Calculated properties

formula & case & functional & lowest Γ-point phonon frequency excluding acoustic modes (imaginary reported as negative) [cm^-1] \\
\hline
bismuth chloride & 2D form & PBEsol & 37.12 \\